{"formula": "GaCaSrSi", "sg": "Amm2, orthorhombic", "case": "substitutional tantalum on the calcium site (Ta_{Ca}), 1 in 7", "xc": "DFT-r2SCAN", "unit cell dimension a [Å]": 4.121, "lattice parameter b [Å]": 4.474, "c-axis length [Å]": 11.54, "average of the 7 shortest interatomic distances from the doping site [Å]": 2.896, "change in cell volume per atom [%]": -2.549}
{"formula": "HfSnBr6", "sg": "C2/m, monoclinic", "xc": "r²SCAN+rVV10", "unit cell dimension a [Å]": 6.957, "lattice parameter b [Å]": 11.42, "c-axis length [Å]": 6.843, "mass density [g/cm3]": 4.959, "average nearest-neighbor distance ⟨d_NN⟩ [Å]": 2.646, "average nearest-neighbor distance around Sn (CN = 6) [Å]": 2.946}
{"formula": "In2Al8As5Sb5", "sg": "P1", "case": "Sn substituting for In (next to 3 As and 1 Sb), 1 in 4", "xc": "DFT-r2SCAN", "unit cell dimension a [Å]": 4.271, "lattice parameter b [Å]": 7.371, "c-axis length [Å]": 17.49, "change in cell volume per atom [%]": 0.488}
{"formula": "monoclinic SnCu2S3", "case": "substitutional iodine on the sulfur site (I_{S}) (site 3 of 3), 1 in 18", "xc": "DFT-r2SCAN", "unit cell dimension a [Å]": 6.666, "lattice parameter b [Å]": 11.62, "c-axis length [Å]": 6.781, "average of the 4 shortest interatomic distances from the doping site [Å]": 2.799, "change in cell volume per atom [%]": 2.881}